Computed values

According to LDA, a (110) film of Cs2In2As2S (about 12 Å thick (on the ordered crystal's own axes), with Rb for the outermost Cs) has an electron affinity (EA) of 2.5 eV.

According to r2SCAN+D3(BJ), a sheet of CaBi2S4 [R-3m] (2 layers) has an electron affinity (EA) of 4.7 eV.

According to SG4, the (010) surface of Ca2SiO4 [C2/c] (11.0 Å film) has an electron affinity (EA) of 2.4 eV.

At the PBEsol level, substitutional Sb on the Se site in a sheet of Ga4TeSeS2 (1-in-4 replacement) (remark: doubtful) shows an electron affinity (EA) of 5.2 eV.

According to r2SCAN, a Cd-on-Ga substitution ($\mathrm{Cd_{Ga}}$) in a sheet of GaSF (on 1 of 12 sublattice sites) (remark: doubtful) has an electron affinity (EA) of 8.5 eV.

According to r2SCAN, the (100) surface of AgCuIn$_{2}$Te$_{4}$ [I-42m, no. 121] (6.3 Å thin film) has an electron affinity (EA) of 4.4 eV.

At the mBEEF level, an ultrathin sheet of Ge$_{2}$O$_{3}$ [R-3, no. 148] (1 ML) shows an electron affinity (EA) of 2.2 eV.

According to HSE06, the (11-20) surface of RaCa2As2 [P-3m1] (7.3 Å film) has an electron affinity (EA) of 2.7 eV.

At the r2SCAN level, the (11-20) surface of CsFeGaF$_{6}$ [P312, no. 149] (8.1 Å thin film) shows an electron affinity (EA) of 3.3 eV.

At the LDA level, a sheet of YAsS4 [P-1] (1 layer) shows an electron affinity (EA) of 5.2 eV.

According to HSE06, the (100) surface of Rb$_{2}$VCl$_{4}$Br$_{2}$ [I4/mmm, no. 139] (10.6 Å thin film) has an electron affinity (EA) of 5.4 eV.

According to r2SCAN+D3(BJ), a sheet of NbS3-I [P-1] (2 layers) has an electron affinity (EA) of 4.4 eV.

At the PBEsol level, the (001) surface of BaTeSe2 [C2/c] (3.6 Å film) shows an electron affinity (EA) of 3.4 eV.

At the LDA level, the (11-20) surface of KNaHg$_{2}$Br$_{6}$ [R-3, no. 148] (3.6 Å thin film) shows an electron affinity (EA) of 3.3 eV.

According to HSE06, the (001) surface of MoGe$_{2}$O$_{6}$ [C2/c, no. 15] (10.6 Å thin film) has an electron affinity (EA) of 4.6 eV.

At the PBEsol level, the (100) surface of RbAgO$_{2}$ [Cmcm, no. 63] (11.6 Å thin film) shows an electron affinity (EA) of 3.4 eV.

At the r2SCAN level, the (11-20) surface of CaAlAsO [P63mc] (5.8 Å film) shows an electron affinity (EA) of 2.7 eV.

According to N12, the (001) surface of Ca$_{2}$AsH [P4/nmm, no. 129] (8.1 Å thin film) has an electron affinity (EA) of 1.2 eV.

According to HISS, the (11-20) surface of GaAl3N2P2 [P3m1] (7.0 Å film) has an electron affinity (EA) of 3.3 eV.

At the LDA level, an ultrathin sheet of ZrSe$_{2}$I$_{2}$ [C2/m, no. 12] (4 layers thick) shows an electron affinity (EA) of 4.7 eV.

According to GAM, the (001) surface of orthorhombic perovskite YGaO$_{3}$ (10.5 Å thin film) has an electron affinity (EA) of 3.2 eV.

According to HSE06, the (010) surface of Ga3Al2P4Sb [Cm] (7.9 Å film) has an electron affinity (EA) of 4.0 eV.

According to LDA, the (010) surface of Zr$_{2}$N$_{2}$O [C2/m, no. 12] (8.5 Å thin film) has an electron affinity (EA) of 3.6 eV.

According to HISS, the (010) surface of SnGeSeTe [Cc, no. 9] (8.4 Å thin film) has an electron affinity (EA) of 4.0 eV.

According to HSE06, the (010) surface of Y$_{2}$SSe$_{2}$ [Immm, no. 71] (8.4 Å thin film) has an electron affinity (EA) of 3.6 eV.

According to PBEsol, the (010) surface of B4P2AsSb [Cm] (8.4 Å film) has an electron affinity (EA) of 5.0 eV.

According to HISS+SOC, a (10-10) film of BaO (about 8 Å thick, with Sr for the outermost Ba) has an electron affinity (EA) of 1.1 eV.

At the vdW-DF2 level, the (010) surface of ZnO [Pbca, no. 61] (9.6 Å thin film) shows an electron affinity (EA) of 5.1 eV. Experiment gives ZnO (P63mc) an electron affinity of 4.5 eV.

At the r2SCAN level, the (100) surface of Na$_{2}$TlPO$_{4}$ [I-42m, no. 121] (14.1 Å thin film) shows an electron affinity (EA) of 3.2 eV.

According to PBEsol, the (11-20) surface of CsIF$_{6}$ [R-3, no. 148] (12.2 Å thin film) has an electron affinity (EA) of 3.6 eV.

At the HSE06 level, the (010) surface of CuGa$_{2}$AsSe$_{2}$ [Cmc2$_{1}$, no. 36] (10.3 Å thin film) shows an electron affinity (EA) of 3.8 eV.

According to r2SCAN+D3(BJ), the (11-20) surface of La2ZnVO6 [R-3] (11.1 Å film) has an electron affinity (EA) of 3.8 eV.